zinc-blende Ge0.5Si0.5 in F-43m, no. 216, Pd dopant on a Si site; r2SCAN with HSE06 band edges; highest stable charge 1 e
CuAu-ordered Ga0.5Al0.5As in P-4m2, no. 115, Ni dopant on an Al site, atomically ordered alloy; HSE (remark: this method missed its lab check); highest stable charge 0.00 e
cubic ordered Ga0.875Al0.125As in F-43m, no. 216, Zr dopant on an Al site, atomically ordered alloy; DD-RSH-CAM (remark: a further charge may be stable; this method missed its lab check); highest stable charge 1 e; lowest stable charge 0.00 e
tetragonal ordered Mg0.5Zn0.5Se in P-4m2, no. 115, Ag dopant on a Zn site, atomically ordered alloy; r2SCAN+rVV10 with HSE06 band edges (remark: a further charge may be stable; this method missed its lab check); highest stable charge 0.00 e; lowest stable charge -1 e
cubic ordered Mg0.25Zn0.75Se in P-43m, no. 215, As dopant on a Mg site, atomically ordered alloy; r2SCAN with HSE06 band edges; highest stable charge 2 e; lowest stable charge -1 e
gamma-indium(II) selenide, Au interstitial; HSE (remark: a lower state may be missing; this method missed its lab check); highest stable charge 1 e
monoclinic diarsenic triselenide (As2Se3) in C2/m, no. 12, Bi dopant on a Se site, Wyckoff letter i, multiplicity 4, bonded to 3 As, mean bond length 2.58 Å; r2SCAN+rVV10 with HSE06 band edges (remark: a charge may not be stable; this method missed its lab check); highest stable charge 3 e
cubic ordered AlSb0.125As0.875 in F-43m, no. 216, Ti interstitial, atomically ordered alloy; HSE (remark: a lower state may be missing; a further charge may be stable; this method missed its lab check); highest stable charge 2 e; lowest stable charge 0.00 e
Zn4SeS3 in P-43m, Bi on Zn's site, an ordered alloy; r2SCAN with HSE06 band edges; highest stable charge 1 e; lowest stable charge -1 e
tetragonal perovskite lead(II) titanate, Ba dopant on a Ti site; HSE (remark: a further charge may be stable); highest stable charge 0.00 e; lowest stable charge -2 e
YAG (yttrium aluminium garnet) in Ia-3d, no. 230, Br dopant on an O site; DD-RSH-CAM (remark: a further charge may be stable; a lower state may be missing; the carriers may be the host's own; a charge may not be stable; this method missed its lab check); highest stable charge 5 e; lowest stable charge -1 e
monoclinic Al7BN8 in Cm, no. 8, Fe dopant on a B site, atomically ordered alloy; HSE (remark: this method missed its lab check); highest stable charge 1 e
cubic ordered Mg0.125Zn0.875Se in F-43m, no. 216, N dopant on a Se site, ordered alloy, 16e site, first shell of 3 Zn and 1 Mg atoms, mean neighbour distance 2.47 Å; r2SCAN with HSE06 band edges (remark: a further charge may be stable; this method missed its lab check); highest stable charge 0.00 e; lowest stable charge -1 e
monoclinic BiSbTe3 in P2/m, no. 10, Cl dopant on a Te site, ordered alloy, 1e site, first shell of 2 Sb and 4 Bi atoms, mean neighbour distance 3.23 Å; HSE (remark: a further charge may be stable; this method missed its lab check); highest stable charge 1 e; lowest stable charge 0.00 e
tetragonal ordered In0.5Al0.5P in P-4m2, no. 115, Cr interstitial; HSE (remark: a lower state may be missing; a further charge may be stable; a charge may not be stable; this method missed its lab check); highest stable charge 2 e
rhombohedral dibismuth tritelluride in R-3m, no. 166, Cd dopant on a Bi site; r2SCAN+rVV10 with HSE06 band edges (remark: this method missed its lab check); highest stable charge 0.00 e; lowest stable charge -1 e
galena (PbS) in Fm-3m, Zr on Pb's site; DD-RSH-CAM (remark: a further charge may be stable; this method missed its lab check); highest stable charge 2 e; lowest stable charge 0.00 e
monoclinic ordered Sc0.125Al0.875N in Cm, no. 8, Ir dopant on an Al site, ordered alloy, Wyckoff position 2a, coordinated by 4 N at an average distance of 1.91 Å; DD-RSH-CAM (remark: a charge may not be stable; the carriers may be the host's own); highest stable charge 3 e
cadmium(II) telluride (CdTe), Zn interstitial; r2SCAN+rVV10 with HSE06 band edges (remark: a further charge may be stable; a lower state may be missing); highest stable charge 2 e; lowest stable charge 0.00 e
zircon-type ZrSiO4, Pt interstitial; HSE (remark: a further charge may be stable; a lower state may be missing; this method missed its lab check); highest stable charge 4 e
ordered Hf0.5Zr0.5O2 in P-1, no. 2, Pd dopant on a Zr site, atomically ordered alloy; HSE (remark: a further charge may be stable); highest stable charge 0.00 e; lowest stable charge -4 e
orthorhombic ordered Mg0.5Zn0.5O in Pmc21, no. 26, Er dopant on a Zn site, atomically ordered alloy; r2SCAN with HSE06 band edges (remark: a further charge may be stable; this method missed its lab check); highest stable charge 1 e; lowest stable charge 0.00 e
ceria (ceric oxide) in Fm-3m, no. 225, Mn dopant on a Ce site; HSE (remark: a charge may not be stable; this method missed its lab check); highest stable charge 3 e
cubic boron nitride (BN) in F-43m, no. 216, Ce dopant on a B site; HSE (remark: not checked against measurements); highest stable charge 1 e; lowest stable charge 0.00 e
luzonite Ga3AlAs4 in P-43m, Cd on Al's site, an ordered alloy; r2SCAN with HSE06 band edges (remark: this method missed its lab check); highest stable charge 0.00 e; lowest stable charge -1 e
triclinic ordered GeSe0.25S0.75 in P-1, no. 2, As interstitial, atomically ordered alloy; r2SCAN+rVV10 with HSE06 band edges (remark: a lower state may be missing; a further charge may be stable); highest stable charge 3 e; lowest stable charge -1 e
cubic ordered In0.75Al0.25As in P-43m, no. 215, Te dopant on an As site, atomically ordered alloy; HSE (remark: this method missed its lab check); highest stable charge 1 e; lowest stable charge 0.00 e
tetragonal perovskite barium metatitanate, Se dopant on an O site, Wyckoff 1b site, 2-fold coordinated by Ti, mean neighbour distance 2.05 Å; HSE (remark: the perfect host is probably unstable at 0 K; a further charge may be stable); highest stable charge 4 e; lowest stable charge 0.00 e
clausthalite (lead monoselenide), Si dopant on a Pb site; r2SCAN+rVV10 with HSE06 band edges (remark: this method missed its lab check); highest stable charge 2 e; lowest stable charge 0.00 e
α-diarsenic tritelluride in C2/m, no. 12, vanadium dopant on an As site, Wyckoff letter i, multiplicity 4, bonded to 6 Te, mean bond length 2.87 Å; r2SCAN+rVV10 with HSE06 band edges (remark: a further charge may be stable; this method missed its lab check); highest stable charge 0.00 e; lowest stable charge -1 e
rhombohedral lithium metaniobate in R3c, no. 161, Pd dopant on a Li site; r2SCAN with HSE06 band edges (remark: a further charge may be stable); highest stable charge 3 e; lowest stable charge -1 e
Aurivillius-phase SrBi2Ta2O9 in Cmc21, Si on Sr's site; DD-RSH-CAM (remark: a further charge may be stable); highest stable charge 2 e; lowest stable charge 0.00 e